Calculated properties

Cd$_{2}$SiS$_{4}$ in #121 was studied in DFT (r2SCAN), where its V/N equals 25 A^3/atom. CsSn$_{2}$SbS$_{4}$ in #166 was studied in r2SCAN+rVV10, where its V/N equals 27 A^3/atom. Within r2SCAN+rVV10, Ge$_{7}$Sb$_{2}$Se$_{10}$ in #166 is found to have a V/N of 24 A^3/atom. Ra$_{4}$ZrSe$_{6}$ in #167 was studied in r2SCAN+rVV10, where its V/N equals 34 A^3/atom. ArHfCl$_{3}$ in #194 was studied in r2SCAN+rVV10, where its V/N equals 27 A^3/atom. CaHgO$_{2}$ in #166 was studied in hybrid DFT (HSE06), where its V/N equals 17 A^3/atom. Within DFT (r2SCAN), Zn2P2S6 in C2/m is found to have a V/N of 21 A^3/atom. Within r2SCAN+rVV10, SrHfZrSnO6 in R3 is found to have a V/N of 14 A^3/atom.